DFT results

## WSSe bilayer on the AbA BcB-to-AbA CaC sliding path, upper layer Se-W-S and lower layer S-W-Se (bottom to top), P = 8 GPa along the layer normal, ABC notation starting at the bottom, uppercase for anion sites
rev-vdW-DF2 results
remark: the same calculation in r2SCAN+rVV10 missed its lab check; sensitive to the choice of valence shells
shear domain wall width (Frenkel-Kontorova model): 2.12 nm

## a parallel bilayer of GaS sliding from AbbA BccB to AbbA CaaC stacking, under a vertical pressure of 1 GPa, sites lettered from the bottom, anions in capitals
r2SCAN+rVV10 results
remark: this method missed its lab check
shear domain wall width (Frenkel-Kontorova model): 3.65 nm